Simulation summary

Within transition-state theory on r2SCAN+rVV10 (no better than guessing on published processes), the initial uptake of WF6 with no inhibitor on pristine Ru(0001) compared to a-SiO$_{2}$ with a surface OH density of 4.1 per nm² (p$_{precursor}$ = 10 Pa) (remark: this method missed its lab check on sticking probabilities; first steps on ideal surfaces, not a film's selectivity; one patch of a glass that a learned potential made; the limits are for a further step that takes 1 s or no time; the slab has a lower form; this approach missed its lab check on selectivity; uptake on Ru(0001) may be too high) is found to have a lower limit of log10 of the uptake rate on Ru(0001) over that on SiO2 (250 °C) of 3.2, a lower limit of log10 of the uptake rate on Ru(0001) over that on SiO2 (400 °C) of 0.0, a lower limit of log10 of the uptake rate on Ru(0001) over that on SiO2 (550 °C) of -2.1, a upper limit of log10 of the uptake rate on Ru(0001) over that on SiO2 (250 °C) of 4.8, a upper limit of log10 of the uptake rate on Ru(0001) over that on SiO2 (400 °C) of 4.9 and a upper limit of log10 of the uptake rate on Ru(0001) over that on SiO2 (550 °C) of 4.8.